Computed values

Q: What does PBEsol give for Nb₃Al₃Si₂C₄ (P-3m1, #164)?
A: The volume is 12.2 Å³/atom.

Q: What does HSE06 give for Ga₂In₄N₃As₃ (Pmm2, #25)?
A: The volume is 19.5 Å³/atom.